Calculated properties

formula; symmetry; experiment; theory; result
BaMn4O8; I4/m; BaMn4O8 (hollandite): density = 4.9 g/cm³; r²SCAN; "mass per unit volume 5.68 g/cm^3; formation energy with respect to competing phases 61 meV per atom; cohesive energy 5.13 eV per atom; electronic density of states at the Fermi level N(E_F) 0.20 per eV per atom"
InMn3B; #221; -; r²SCAN; "mass per unit volume 6.73 g/cm^3; cohesive energy 3.80 eV per atom; electronic density of states at the Fermi level N(E_F) 0.37 per eV per atom"
Cd15PtGe8Si8P32; #81; -; r2SCANh; mass per unit volume 4.43 g/cm^3
Cu2ZnSiTe3S; Cm; -; r²SCAN; "mass per unit volume 5.46 g/cm^3; formation energy with respect to competing phases 48 meV per atom; cohesive energy 3.27 eV per atom"
V3B8; #191; -; PBEsol; "mass per unit volume 4.79 g/cm^3; formation energy with respect to competing phases 58 meV per atom; electronic density of states at the Fermi level N(E_F) 0.35 per eV per atom"
ScNbCoAl3; P63mc; -; r²SCAN; "mass per unit volume 4.88 g/cm^3; formation energy with respect to competing phases 62 meV per atom; cohesive energy 4.77 eV per atom; electronic density of states at the Fermi level N(E_F) 0.48 per eV per atom"
TlAs; #164; -; r2SCAN+rVV10; "mass per unit volume 8.58 g/cm^3; formation energy with respect to competing phases 47 meV per atom; cohesive energy 2.68 eV per atom; electronic density of states at the Fermi level N(E_F) 0.31 per eV per atom"
IrRuCsSi2; #119; -; r²SCAN; "mass per unit volume 6.50 g/cm^3; formation energy with respect to competing phases 156 meV per atom; cohesive energy 5.09 eV per atom; electronic density of states at the Fermi level N(E_F) 0.42 per eV per atom"
MoSn2Be3Ag6Te11Cl; #8; -; r2SCAN+rVV10; "mass per unit volume 5.81 g/cm^3; formation energy with respect to competing phases 180 meV per atom; cohesive energy 3.15 eV per atom"
CrB-type niobium monoboride; -; density = 7.57 g/cm³ (δ, orthorhombic, theoretical density from lattice); r²SCAN; "mass per unit volume 7.54 g/cm^3; formation energy with respect to competing phases -49 meV per atom; cohesive energy 7.14 eV per atom; electronic density of states at the Fermi level N(E_F) 0.23 per eV per atom"
Nb2Ta7Na2C9; #139; -; r²SCAN; "mass per unit volume 10.27 g/cm^3; cohesive energy 7.51 eV per atom; electronic density of states at the Fermi level N(E_F) 0.267 per eV per atom"
Sn2Mn6C; #225; -; r²SCAN; "mass per unit volume 7.21 g/cm^3; formation energy with respect to competing phases -5 meV per atom; cohesive energy 3.81 eV per atom; electronic density of states at the Fermi level N(E_F) 0.29 per eV per atom"